Relaxed structures from a DFT study of SiH3 adsorbed on Si-terminated IrSi(011) (axes b < a < c) precovered with 5.7 F per nm²

They can include metastable forms and reference structures, such as a clean host or a free molecule. Learned potentials proposed many of the starting structures, and made any amorphous part.

A slab (F9H3Ir48Si49), relaxed in rev-vdW-DF2 with the first 48 atoms held:
109
Lattice="13.176 0 0 -5.5698 11.9409 0 0 0 22.5" pbc="T T F"
Si 6.923 2.416 6
Si -0.296 2.818 6
Si 2.237 5.401 6
Si 8.194 5.803 6
Si -2.449 8.386 6
Si 3.507 8.788 6
Si 6.04 11.371 6
Si -1.179 11.774 6
Ir 0.398 0.6 6.788
Ir 4.62 2.107 6.788
Ir 8.888 3.585 6.788
Ir -0.066 5.092 6.788
Ir 4.201 6.571 6.788
Ir 8.423 8.078 6.788
Ir -0.485 9.556 6.788
Ir 3.737 11.063 6.788
Ir 6.696 0.194 7.05
Ir 10.963 1.672 7.05
Ir 2.009 3.179 7.05
Ir 6.277 4.657 7.05
Ir -2.677 6.164 7.05
Ir 1.59 7.643 7.05
Ir 5.812 9.15 7.05
Ir -3.096 10.628 7.05
Si 2.703 0.961 7.837
Si 8.66 1.364 7.837
Si 11.193 3.947 7.837
Si 3.973 4.349 7.837
Si 6.506 6.932 7.837
Si -0.713 7.334 7.837
Si 1.82 9.917 7.837
Si 7.777 10.319 7.837
Si 12.434 0.724 8.916
Si 5.215 1.126 8.916
Si 7.747 3.709 8.916
Si 0.528 4.111 8.916
Si 3.061 6.694 8.916
Si 9.018 7.096 8.916
Si -1.625 9.68 8.916
Si 4.331 10.082 8.916
Ir 10.131 0.415 9.704
Ir 1.222 1.894 9.704
Ir 5.444 3.401 9.704
Ir 9.712 4.879 9.704
Ir 0.758 6.386 9.704
Ir 5.025 7.864 9.704
Ir -3.929 9.371 9.704
Ir 0.339 10.849 9.704
Ir 7.113 5.92 9.834
Ir 7.513 1.506 9.903
Ir -1.366 2.949 9.866
Ir 2.837 4.491 9.903
Ir -1.882 7.45 9.901
Ir 2.419 8.932 9.934
Ir 6.623 10.443 9.869
Ir -2.253 11.916 9.873
Si 7.308 8.198 10.641
Si 3.505 2.264 10.721
Si 9.489 2.71 10.683
Si -1.224 5.246 10.682
Si 0.121 8.619 10.675
Si 2.61 11.234 10.712
Si -4.55 11.59 10.677
Si 4.809 5.65 10.751
Si 0.176 2.034 11.906
Si 6.128 2.48 11.901
Si 1.445 5.441 11.893
Si 3.904 8.017 11.882
Si -3.244 8.387 11.898
Si -0.752 11.042 11.912
Si 5.195 11.381 11.916
Ir 10.958 1.769 12.378
Ir 5.964 9.156 12.423
Ir -3.092 10.753 12.442
Ir 6.847 0.258 12.518
Ir 2.184 3.227 12.529
Ir 6.308 4.764 12.53
Ir -2.668 6.059 12.513
Ir -0.495 4.238 12.631
Ir 4.185 1.3 12.725
Ir 8.418 2.881 12.743
Ir 8.007 7.29 12.684
Ir 1.585 7.71 12.656
Ir -0.998 8.778 12.679
Ir 3.263 10.23 12.698
Ir 7.478 11.742 12.686
Ir 3.716 5.81 12.981
Si -0.485 6.507 13.547
Si 9.047 0.624 13.559
Si 1.884 0.936 13.575
Si 4.449 3.555 13.634
Si 8.425 5.138 13.622
Si 5.746 6.992 13.616
Si 8.158 9.541 13.553
Si 0.95 9.966 13.585
Si 10.565 3.769 13.652
H 3.325 5.53 14.615
Si 2.529 7.14 14.749
F 9.24 0.582 15.152
F 1.776 1.059 15.173
F 4.691 3.413 15.218
F 10.712 3.714 15.247
F 8.35 5.218 15.229
F -0.583 6.504 15.155
F 5.822 7.112 15.218
F 8.304 9.512 15.151
F 0.856 10.069 15.19
H 3.457 8.131 15.356
H 1.7 6.526 15.816

A slab (F9H3Ir48Si49), relaxed in rev-vdW-DF2 with the first 48 atoms held:
109
Lattice="13.176 0 0 -5.5698 11.9409 0 0 0 22.5" pbc="T T F"
Si 6.923 2.416 6
Si -0.296 2.818 6
Si 2.237 5.401 6
Si 8.194 5.803 6
Si -2.449 8.386 6
Si 3.507 8.788 6
Si 6.04 11.371 6
Si -1.179 11.774 6
Ir 0.398 0.6 6.788
Ir 4.62 2.107 6.788
Ir 8.888 3.585 6.788
Ir -0.066 5.092 6.788
Ir 4.201 6.571 6.788
Ir 8.423 8.078 6.788
Ir -0.485 9.556 6.788
Ir 3.737 11.063 6.788
Ir 6.696 0.194 7.05
Ir 10.963 1.672 7.05
Ir 2.009 3.179 7.05
Ir 6.277 4.657 7.05
Ir -2.677 6.164 7.05
Ir 1.59 7.643 7.05
Ir 5.812 9.15 7.05
Ir -3.096 10.628 7.05
Si 2.703 0.961 7.837
Si 8.66 1.364 7.837
Si 11.193 3.947 7.837
Si 3.973 4.349 7.837
Si 6.506 6.932 7.837
Si -0.713 7.334 7.837
Si 1.82 9.917 7.837
Si 7.777 10.319 7.837
Si 12.434 0.724 8.916
Si 5.215 1.126 8.916
Si 7.747 3.709 8.916
Si 0.528 4.111 8.916
Si 3.061 6.694 8.916
Si 9.018 7.096 8.916
Si -1.625 9.68 8.916
Si 4.331 10.082 8.916
Ir 10.131 0.415 9.704
Ir 1.222 1.894 9.704
Ir 5.444 3.401 9.704
Ir 9.712 4.879 9.704
Ir 0.758 6.386 9.704
Ir 5.025 7.864 9.704
Ir -3.929 9.371 9.704
Ir 0.339 10.849 9.704
Ir 7.501 1.49 9.87
Ir 11.795 2.94 9.926
Ir 2.817 4.493 9.861
Ir 7.106 5.932 9.88
Ir -1.873 7.462 9.873
Ir 2.421 8.913 9.877
Ir -2.244 11.914 9.892
Ir 6.667 10.507 9.984
Si 3.469 2.29 10.612
Si 9.481 2.651 10.675
Si -1.186 5.254 10.669
Si 4.81 5.619 10.712
Si 7.314 8.223 10.691
Si 0.116 8.602 10.698
Si 2.618 11.204 10.673
Si -4.502 11.631 10.712
Si 0.14 1.976 11.923
Si 6.11 2.455 11.928
Si 8.597 5.029 11.92
Si 1.39 5.428 11.92
Si 3.885 7.987 11.919
Si -3.295 8.384 11.921
Si -0.798 10.96 11.898
Si 5.113 11.338 11.861
Ir 6.814 0.196 12.421
Ir 2.134 3.224 12.376
Ir 6.248 4.776 12.479
Ir -2.525 6.171 12.469
Ir 1.555 7.742 12.457
Ir 5.912 9.097 12.463
Ir -3.162 10.676 12.479
Ir 4.167 1.273 12.594
Ir 10.939 1.697 12.626
Ir -0.534 4.206 12.632
Ir 8.367 2.785 12.698
Ir 3.666 5.763 12.736
Ir 7.943 7.219 12.696
Ir -1.017 8.733 12.729
Ir 3.228 10.186 12.683
Ir 7.34 11.637 12.711
Si 8.944 0.522 13.584
Si 4.306 3.499 13.559
Si 10.338 3.957 13.562
Si -0.334 6.49 13.572
Si 5.642 6.921 13.606
Si 8.155 9.475 13.599
Si 0.953 9.888 13.59
H 0.282 0.104 14.212
Si 3.066 0.037 14.333
Si 11.987 1.077 14.624
F 8.909 0.541 15.195
F 4.414 3.487 15.164
F 10.278 4.056 15.17
F -0.165 6.42 15.168
F 5.581 7.026 15.207
F 8.265 9.466 15.206
F 0.982 9.994 15.189
F 2.035 0.792 15.306
H -0.315 2.088 15.278
F -1.469 11.347 15.376
H 11.391 0.161 15.633

A slab (F9H3Ir48Si49), relaxed in rev-vdW-DF2 with the first 48 atoms held:
109
Lattice="13.176 0 0 -5.5698 11.9409 0 0 0 22.5" pbc="T T F"
Si 6.923 2.416 6
Si -0.296 2.818 6
Si 2.237 5.401 6
Si 8.194 5.803 6
Si -2.449 8.386 6
Si 3.507 8.788 6
Si 6.04 11.371 6
Si -1.179 11.774 6
Ir 0.398 0.6 6.788
Ir 4.62 2.107 6.788
Ir 8.888 3.585 6.788
Ir -0.066 5.092 6.788
Ir 4.201 6.571 6.788
Ir 8.423 8.078 6.788
Ir -0.485 9.556 6.788
Ir 3.737 11.063 6.788
Ir 6.696 0.194 7.05
Ir 10.963 1.672 7.05
Ir 2.009 3.179 7.05
Ir 6.277 4.657 7.05
Ir -2.677 6.164 7.05
Ir 1.59 7.643 7.05
Ir 5.812 9.15 7.05
Ir -3.096 10.628 7.05
Si 2.703 0.961 7.837
Si 8.66 1.364 7.837
Si 11.193 3.947 7.837
Si 3.973 4.349 7.837
Si 6.506 6.932 7.837
Si -0.713 7.334 7.837
Si 1.82 9.917 7.837
Si 7.777 10.319 7.837
Si 12.434 0.724 8.916
Si 5.215 1.126 8.916
Si 7.747 3.709 8.916
Si 0.528 4.111 8.916
Si 3.061 6.694 8.916
Si 9.018 7.096 8.916
Si -1.625 9.68 8.916
Si 4.331 10.082 8.916
Ir 10.131 0.415 9.704
Ir 1.222 1.894 9.704
Ir 5.444 3.401 9.704
Ir 9.712 4.879 9.704
Ir 0.758 6.386 9.704
Ir 5.025 7.864 9.704
Ir -3.929 9.371 9.704
Ir 0.339 10.849 9.704
Ir 2.442 8.915 9.834
Ir 7.519 1.498 9.89
Ir 11.793 2.954 9.874
Ir 2.833 4.492 9.903
Ir 7.113 5.936 9.92
Ir -1.868 7.47 9.889
Ir 6.607 10.441 9.899
Ir -2.26 11.911 9.88
Si 3.513 2.26 10.693
Si 9.479 2.645 10.742
Si -1.175 5.247 10.693
Si 4.803 5.704 10.7
Si 7.244 8.249 10.691
Si 0.164 8.618 10.671
Si 2.614 11.192 10.666
Si -4.559 11.593 10.687
Si 0.103 2.05 11.907
Si 6.093 2.417 11.89
Si 8.642 4.978 11.874
Si 1.46 5.47 11.905
Si -3.282 8.437 11.924
Si -0.775 11.042 11.908
Si 5.197 11.375 11.888
Ir 2.13 3.214 12.443
Ir 6.846 0.218 12.464
Ir 10.95 1.803 12.463
Ir -2.527 6.186 12.486
Ir 1.612 7.752 12.527
Ir -3.125 10.768 12.463
Ir 6.294 4.698 12.595
Ir 7.981 7.205 12.614
Ir 5.834 9.081 12.553
Ir 4.14 1.294 12.709
Ir -0.48 4.281 12.682
Ir 3.736 5.87 12.747
Ir -1.01 8.771 12.659
Ir 3.278 10.293 12.725
Ir 7.446 11.743 12.684
Ir 8.384 2.792 12.987
Si 8.061 9.503 13.526
Si 9.106 0.556 13.636
Si 1.834 0.96 13.57
Si 4.257 3.603 13.578
Si 10.473 3.947 13.62
Si -0.301 6.576 13.558
Si 5.841 6.849 13.637
Si 3.7 8.142 13.633
Si 0.926 9.939 13.57
H 7.929 2.474 14.588
Si 7.268 4.168 14.712
F 8.265 9.45 15.118
F 9.349 0.399 15.218
F 1.737 1.104 15.166
F 4.153 3.595 15.184
F 10.559 4.029 15.226
F -0.18 6.568 15.158
F 5.979 6.795 15.247
F 3.61 8.203 15.241
F 0.813 10.084 15.165
H 8.236 5.148 15.268
H 6.435 3.623 15.811

A slab (F9H3Ir48Si49), relaxed in rev-vdW-DF2 with the first 48 atoms held:
109
Lattice="13.176 0 0 -5.5698 11.9409 0 0 0 22.5" pbc="T T F"
Si 6.923 2.416 6
Si -0.296 2.818 6
Si 2.237 5.401 6
Si 8.194 5.803 6
Si -2.449 8.386 6
Si 3.507 8.788 6
Si 6.04 11.371 6
Si -1.179 11.774 6
Ir 0.398 0.6 6.788
Ir 4.62 2.107 6.788
Ir 8.888 3.585 6.788
Ir -0.066 5.092 6.788
Ir 4.201 6.571 6.788
Ir 8.423 8.078 6.788
Ir -0.485 9.556 6.788
Ir 3.737 11.063 6.788
Ir 6.696 0.194 7.05
Ir 10.963 1.672 7.05
Ir 2.009 3.179 7.05
Ir 6.277 4.657 7.05
Ir -2.677 6.164 7.05
Ir 1.59 7.643 7.05
Ir 5.812 9.15 7.05
Ir -3.096 10.628 7.05
Si 2.703 0.961 7.837
Si 8.66 1.364 7.837
Si 11.193 3.947 7.837
Si 3.973 4.349 7.837
Si 6.506 6.932 7.837
Si -0.713 7.334 7.837
Si 1.82 9.917 7.837
Si 7.777 10.319 7.837
Si 12.434 0.724 8.916
Si 5.215 1.126 8.916
Si 7.747 3.709 8.916
Si 0.528 4.111 8.916
Si 3.061 6.694 8.916
Si 9.018 7.096 8.916
Si -1.625 9.68 8.916
Si 4.331 10.082 8.916
Ir 10.131 0.415 9.704
Ir 1.222 1.894 9.704
Ir 5.444 3.401 9.704
Ir 9.712 4.879 9.704
Ir 0.758 6.386 9.704
Ir 5.025 7.864 9.704
Ir -3.929 9.371 9.704
Ir 0.339 10.849 9.704
Ir 7.485 1.498 9.826
Ir 11.79 2.943 9.866
Ir 2.83 4.498 9.887
Ir 7.09 5.919 9.916
Ir -1.874 7.463 9.86
Ir 2.419 8.922 9.925
Ir 6.629 10.457 9.887
Ir -2.252 11.926 9.908
Si 3.569 2.287 10.688
Si 9.466 2.625 10.654
Si -1.178 5.241 10.658
Si 7.302 8.238 10.674
Si 0.104 8.628 10.687
Si 2.612 11.255 10.671
Si -4.545 11.591 10.713
Si 4.805 5.584 10.801
Si 0.096 2.042 11.911
Si 8.517 5.016 11.893
Si 1.39 5.447 11.885
Si 3.923 8.002 11.868
Si -3.275 8.457 11.914
Si -0.785 11.07 11.9
Si 5.222 11.395 11.913
Ir 10.925 1.797 12.418
Ir 2.125 3.205 12.415
Ir -2.572 6.19 12.39
Ir 6.786 0.245 12.528
Ir 5.961 9.157 12.479
Ir -3.096 10.777 12.512
Ir 6.192 4.622 12.61
Ir 7.982 7.24 12.646
Ir 1.581 7.729 12.627
Ir 3.259 10.219 12.635
Ir 4.194 1.367 12.737
Ir 8.381 2.826 12.725
Ir -0.551 4.258 12.662
Ir -1.01 8.807 12.707
Ir 7.482 11.758 12.723
Ir 3.666 5.836 12.989
Si 9.068 0.539 13.546
Si 1.896 0.979 13.582
Si 6.252 2.302 13.649
Si 10.352 3.949 13.55
Si -0.437 6.54 13.556
Si 5.791 6.862 13.607
Si 8.158 9.525 13.577
Si 0.957 9.997 13.558
Si 4.082 3.614 13.762
H 3.271 5.68 14.648
Si 2.553 7.286 14.736
F 9.262 0.483 15.139
F 10.289 4.088 15.147
F 1.8 1.121 15.177
F -0.526 6.504 15.165
F 5.867 6.988 15.212
H 3.55 8.272 15.233
F 8.31 9.464 15.174
F 0.924 10.077 15.168
F 6.394 2.225 15.252
F 3.999 3.501 15.365
H 1.731 6.796 15.871

A slab (F9Ir48Si48), relaxed in rev-vdW-DF2 with the first 48 atoms held:
105
Lattice="13.176 0 0 -5.5698 11.9409 0 0 0 22.5" pbc="T T F"
Si 6.923 2.416 6
Si -0.296 2.818 6
Si 2.237 5.401 6
Si 8.194 5.803 6
Si -2.449 8.386 6
Si 3.507 8.788 6
Si 6.04 11.371 6
Si -1.179 11.774 6
Ir 0.398 0.6 6.788
Ir 4.62 2.107 6.788
Ir 8.888 3.585 6.788
Ir -0.066 5.092 6.788
Ir 4.201 6.571 6.788
Ir 8.423 8.078 6.788
Ir -0.485 9.556 6.788
Ir 3.737 11.063 6.788
Ir 6.696 0.194 7.05
Ir 10.963 1.672 7.05
Ir 2.009 3.179 7.05
Ir 6.277 4.657 7.05
Ir -2.677 6.164 7.05
Ir 1.59 7.643 7.05
Ir 5.812 9.15 7.05
Ir -3.096 10.628 7.05
Si 2.703 0.961 7.837
Si 8.66 1.364 7.837
Si 11.193 3.947 7.837
Si 3.973 4.349 7.837
Si 6.506 6.932 7.837
Si -0.713 7.334 7.837
Si 1.82 9.917 7.837
Si 7.777 10.319 7.837
Si 12.434 0.724 8.916
Si 5.215 1.126 8.916
Si 7.747 3.709 8.916
Si 0.528 4.111 8.916
Si 3.061 6.694 8.916
Si 9.018 7.096 8.916
Si -1.625 9.68 8.916
Si 4.331 10.082 8.916
Ir 10.131 0.415 9.704
Ir 1.222 1.894 9.704
Ir 5.444 3.401 9.704
Ir 9.712 4.879 9.704
Ir 0.758 6.386 9.704
Ir 5.025 7.864 9.704
Ir -3.929 9.371 9.704
Ir 0.339 10.849 9.704
Ir 7.127 5.928 9.833
Ir 7.516 1.508 9.91
Ir -1.363 2.958 9.872
Ir 2.82 4.488 9.89
Ir -1.88 7.457 9.91
Ir 2.431 8.937 9.887
Ir 6.623 10.444 9.87
Ir -2.255 11.914 9.873
Si 3.518 2.258 10.71
Si 9.487 2.714 10.692
Si -1.245 5.258 10.704
Si 4.855 5.63 10.681
Si 7.314 8.197 10.663
Si 0.132 8.613 10.692
Si 2.611 11.228 10.723
Si -4.551 11.585 10.686
Si 0.152 2.04 11.909
Si 6.132 2.491 11.916
Si 1.405 5.471 11.925
Si 3.903 8.068 11.915
Si -3.278 8.387 11.908
Si -0.753 11.038 11.927
Si 5.191 11.4 11.916
Ir 10.951 1.788 12.392
Ir 5.967 9.183 12.431
Ir 6.841 0.262 12.52
Ir 2.171 3.229 12.48
Ir 6.306 4.774 12.545
Ir 1.565 7.8 12.48
Ir -3.097 10.761 12.453
Ir -0.505 4.25 12.646
Ir -2.655 6.086 12.575
Ir 4.187 1.31 12.725
Ir 3.682 5.799 12.665
Ir 7.974 7.311 12.734
Ir -1.029 8.78 12.69
Ir 3.264 10.266 12.732
Ir 7.475 11.752 12.694
Ir 8.418 2.897 12.756
Si -0.426 6.541 13.548
Si 9.044 0.648 13.579
Si 1.879 0.959 13.568
Si 4.387 3.606 13.578
Si 8.415 5.154 13.647
Si 5.62 6.975 13.568
Si 8.159 9.561 13.581
Si 0.957 9.935 13.597
Si 10.557 3.785 13.678
F -0.229 6.509 15.14
F 9.22 0.626 15.173
F 1.773 1.094 15.163
F 4.505 3.613 15.177
F 5.504 7.131 15.16
F 8.302 9.547 15.178
F 0.849 10.056 15.193
F 10.7 3.718 15.272
F 8.332 5.225 15.254
